| Crystal | Theory | Remark | Zero-frequency relative permittivity of the film in the normal direction |
|---|---|---|---|
| trigonal Ca(OH)2(0001) on a hexagonal Co(0001) substrate | r²SCAN+rVV10 | this method missed its lab check | 4.30 |
| ferroelectric orthorhombic ZrO2(100) on a bcc Mo(100) substrate | r²SCAN+rVV10 | this method missed its lab check | 21.0 |
| orthorhombic Si2CN4(100) on a hexagonal Ru(0001) substrate | r²SCAN+rVV10 | this method missed its lab check | 5.12 |
| Pnma SrHfO3(010) on Fm-3m Ir(100) | r²SCAN+rVV10 | this method missed its lab check | 28.6 |
| P63/mmc BN(0001) on Fm-3m TaC(100) | r²SCAN+rVV10 | this method missed its lab check | 3.27 |
| tetragonal MgF2(100) on a fcc Cu(110) substrate | r²SCAN+rVV10 | this method missed its lab check | 5.38 |
| trigonal SiO2(10-10) on a hexagonal Ru(0001) substrate | r²SCAN+rVV10 | this method missed its lab check | 4.60 |
| tetragonal ZrO2(101) on a fcc Rh(111) substrate | r²SCAN+rVV10 | it rests on a soft mode; this method missed its lab check | 47.3 |
| trigonal GeO2(10-10) on a fcc Pd(111) substrate | r²SCAN+rVV10 | this method missed its lab check | 6.42 |
| cubic SrF2(111) on a cubic RuAl(111) substrate | r²SCAN+rVV10 | this method missed its lab check | 6.39 |
| Fm-3m SrF2(111) on Fm-3m TiN(100) | r²SCAN+rVV10 | this method missed its lab check | 6.39 |
| cubic SrF2(111) on a SnS2 monolayer substrate | r²SCAN+rVV10 | this method missed its lab check | 6.39 |
| triclinic HfZrO4(101) on a fcc Ag(110) substrate | r²SCAN+rVV10 | this method missed its lab check | 17.3 |
| R-3c Ga2O3(0001) on P-6m2 WC(11-20) | r²SCAN+rVV10 | this method missed its lab check | 17.8 |
| perovskite YScO3(001) on a hexagonal WC(10-11) substrate | r²SCAN+rVV10 | this method missed its lab check | 23.9 |
| cubic Y2O3(110) on a fcc Pt(110) substrate | r²SCAN+rVV10 | this method missed its lab check | 12.5 |
| hexagonal BN(0001) on a fluorite-type NiSi2(111) substrate | r²SCAN+rVV10 | this method missed its lab check | 3.27 |
| P41212 SiO2(001) on Im-3m Ta(100) | r²SCAN+rVV10 | this method missed its lab check | 3.88 |
| P21 HfZrO4(10-2) on monolayer WSe2 | r²SCAN+rVV10 | this method missed its lab check | 20.8 |
| P42/nmc HfO2(001), distorted by relaxation, on Im-3m W(100) | r²SCAN+rVV10 | this method missed its lab check | 18.3 |
| cubic SrF2(110) on a bcc Nb(110) substrate | r²SCAN+rVV10 | this method missed its lab check | 6.42 |
| monoclinic Al2O3(100) on a bcc Ta(110) substrate | r²SCAN+rVV10 | this method missed its lab check | 8.10 |
| cubic Y2O3(110) on a cubic RuAl(110) substrate | r²SCAN+rVV10 | this method missed its lab check | 12.5 |
| cubic SrF2(111) on a fcc Rh(111) substrate | r²SCAN+rVV10 | this method missed its lab check | 6.39 |